First-principles data

formula & space group & method & result \\
\hline
FeCoYb$_2$O$_6$ & C2/m & r²SCAN+U shifted to the HSE06 gap & n at 589 nm along the indicatrix axis 7° from the crystallographic c axis 2.25; refractive index at 589 nm for light polarized along b 2.28; refractive index at 589 nm for light polarized almost perpendicular to the bc plane 2.33 \\
ZnCuP$_2$O$_7$ & C2 & r²SCAN shifted to the HSE06 gap & real part of the refractive index at 589 nm with the electric field 31° off the a axis 1.66; n at 589 nm along the indicatrix axis 48° from the crystallographic c axis 1.77; refractive index at 589 nm for light polarized along b 1.78 \\
K2PbS2 & P21/c & r²SCAN+rVV10 shifted to the HSE06 gap & refractive index at 589 nm for light polarized along b 2.38; n at 589 nm along the indicatrix axis 27° from the crystallographic c axis 2.38; real part of the refractive index at 589 nm with the electric field 41° off the a axis 2.51 \\
C$_{17}$H$_{12}$Cl$_2$FeO & P-1 & r²SCAN+rVV10 shifted to the HSE06 gap & refractive index at 589 nm in a direction 47° from the b axis 1.74; real part of the refractive index at 589 nm with the electric field 45° off the a axis 1.96; n at 589 nm along the indicatrix axis 18° from the crystallographic c axis 1.99 \\
C$_{21}$H$_{14}$BrClN$_2$ & P-1 & r²SCAN+rVV10 shifted to the HSE06 gap & refractive index at 589 nm in a direction 48° from the b axis 1.66; refractive index at 589 nm in a direction 43° from the b axis 1.99; n at 589 nm along the indicatrix axis 37° from the crystallographic c axis 2.15 \\
C$_{14}$H$_{16}$F$_2$N$_2$O$_3$ & P-1 & r²SCAN+rVV10 shifted to the HSE06 gap & n at 589 nm along the indicatrix axis 37° from the crystallographic c axis 1.59; real part of the refractive index at 589 nm with the electric field 50° off the a axis 1.71; real part of the refractive index at 589 nm with the electric field 41° off the a axis 1.85 \\
Fr2ZnGe & Cmcm & r²SCAN shifted to the HSE06 gap & index of refraction for a-polarized light (589 nm) 3.17; refractive index at 589 nm for light polarized along b 3.98; n$_c$(589 nm) 3.88 \\
Bi2B8O15 & P21 & r²SCAN shifted to the HSE06 gap & refractive index at 589 nm for light polarized along b 1.71; real part of the refractive index at 589 nm with the electric field 25° off the a axis 1.71; n at 589 nm along the indicatrix axis 10° from the crystallographic c axis 1.79 \\